Computed values

trigonal calcium zinc arsenide CaZn2As2(10-11) surface (P-3m1), 12.9 Å thick film by DFT-PBE -> nearest-neighbor distance averaged over all atoms 2.593 Å, vertical distance between the film's topmost and bottommost nuclei 12.73 Å, shortest interatomic distance 2.442 Å
Al2NP (P3m1) by DFT (LDA) (remark: without LO-TO splitting) -> highest optical phonon frequency at Γ 652 1/cm
ordered GaSe0.5S0.5, neutral sulfur vacancy (VS) in a sheet, 36-atom supercell by rev-vdW-DF2 -> theoretical widest band gap in the vicinity of the Fermi level 0.790 eV, theoretical energy gap between occupied and unoccupied states 0.790 eV
orthorhombic ordered Ge0.5Si0.5O2(100) surface (Pmn21), 7.0 Å thick film by PBE0@PBE -> theoretical VBM–CBM gap 3.64 eV
Mg4CuAu3Sn4 (P-43m) by PET-MAD-S 1.6 (machine-learned potential) -> volume per atom 21.6 Å^3/atom
orthorhombic vanadium tungsten molybdenum silicide VWMoSi6(100) surface (Fmm2), 4.5 Å thick film by DFT-PBE -> vacuum work function 4.47 eV
trigonal ordered AlP0.5Sb0.5(11-20) surface (P3m1), 10.2 Å thick film by DFT-PBEsol -> nearest-neighbor distance averaged over all atoms 2.422 Å, vertical distance between the film's topmost and bottommost nuclei 9.200 Å, shortest interatomic distance 2.311 Å
monoclinic aluminum indium gallium arsenide AlInGa4As6(010) surface (Cm), 6.1 Å thick film by HSE06@PBE -> IP 5.49 eV